a K₀.₅Ag₀.₅Ta₀.₅Nb₀.₅O₃/SrTiO₃ heterostructure, coherently strained to (001)-oriented K₀.₅Ag₀.₅Ta₀.₅Nb₀.₅O₃ was studied in a dielectric-dependent hybrid + spin-orbit coupling (remark: this method failed a lab check: barrier for electrons), where its electron barrier from the first layer into the second equals 0.272 eV.